DFT results

At the HSE06 level, K2MnCl5 (I4mm, tetragonal) shows a calculated lowest direct bandgap of 2.15 eV.
According to HSE06, FrClF4 (C2/c, monoclinic) has a calculated lowest direct bandgap of 5.74 eV, a calculated Eg (with SOC) of 5.72 eV and a calculated lowest direct energy gap with spin–orbit effects of 5.72 eV.